Computed values

Mo3S3SeTe2 [Cm]; r2SCAN+D3(BJ); theoretical smallest direct gap 0.929 eV
VPbZnMgO6 [R3]; HLE17; density of states N(E) averaged over approximately EF ± 0.2 eV 0.376 states/eV per atom